Formula & Space group & Method & Remark & Result \\
\hline
SrCaVO4 & I4mm & DFT-LDA & - & average volume per atom 11.8 A^3/atom \\
orthorhombic BaHgFeAs$_2$ & No. 22 & GGA-PBEsol & doubtful: it includes the strain energy of another functional's geometry & heat of formation -0.31 eV per atom \\